Computed values

crystal	system	method	remark	energy change on moving the solute from a substitutional site in bulk CuAl2 to the most stable segregation site [eV]
Mo substituting for Al at the (211) twin boundary in θ-CuAl2	one solute atom per 0.74 nm²	RPBE	not checked against measurements	-0.84